Calculated properties

The (10-10) surface of La3MnGa3Ge2 (P-62m) (18.7 Å film) was studied in HSE (remark: not the ground state; doubtful), where its work function Φ equals 2.63 eV.

The (11-20) surface of HfTa2NbN4 (No. 156) (6.0 Å film) was studied in r2SCAN+SOC, where its work function Φ equals 4.03 eV.

The (001) surface of Sc2SbSe (No. 62) (6.7 Å film) was studied in r²SCAN, where its work function Φ equals 2.14 eV.

The (010) surface of CoSn4 (No. 68) (5.7 Å film) was studied in HSE, where its work function Φ equals 4.23 eV.

Within r²SCAN, the (101) surface of GdPdSb2 (P4/nmm) (8.0 Å film) is found to have a work function Φ of 4.47 eV.

Within vdW-DF-cx, the (10-10) surface of Zr2CoGa3 (No. 194) (13.5 Å film) is found to have a work function Φ of 3.35 eV.

Within GGA-PBEsol, the (100) surface of Mg5Zn4 (No. 139) (17.5 Å film) is found to have a work function Φ of 3.62 eV.

Within r2SCAN+rVV10, the (001) surface of NiNbO4 (No. 12) (12.2 Å film) is found to have a work function Φ of 6.51 eV.